Formula, Symmetry, System, measured, Method, Remark, Result
ZnTe, -, "(101̄0)-oriented film, ~11 Å thick", -, DFT (PBE), -, ionization potential (IP) 5.21 eV
NiCu₄(001) surface, #12, 5.4 Å thick layer, -, DFT (PBE), -, average DOS within approximately ±0.2 eV of the Fermi level 0.552 states/eV per atom
ordered HfSTe₀.₂₅Se₀.₇₅, #8, -, -, MACE-MPA-0 (machine-learned potential), doubtful: it includes the strain energy of another functional's geometry, E_f -1.40 eV per atom
W, Im-3m, "(111) surface, 10.0 Å film", "work function 4.47 eV (bcc, single crystal, (111) face, field emission retarding potential)", DFT (PBEsol), -, work function Φ 4.31 eV
tiemannite (HgSe), -, "(110) surface, 8.7 Å thick layer", HgSe (F-43m): ionisation energy 5.8 eV (photoelectric threshold), PBEsol+D3, -, ionization potential (IP) 5.24 eV
Ti₂PtAu, #123, "neutral hydrogen in an interstitial position, pure-element reservoirs, 32-atom supercell", -, DFT (PBEsol), -, formation enthalpy -0.19 eV
TiPtSi, #216, "manganese substitutional on titanium, doped with 25% manganese", -, DFT (PBE), -, length of lattice vector a 5.888 Å; average bond length at the dopant site (4 nearest neighbors) 2.563 Å; relative variation of the volume per atom -0.437 %
Ga2Al3PSb4, R3m, "(11-20) surface, 8.5 Å film", -, DFT (r2SCAN), -, avg. NN distance r_NN 2.556 Å; slab thickness between the outermost nuclei 7.183 Å; closest atom–atom distance 2.312 Å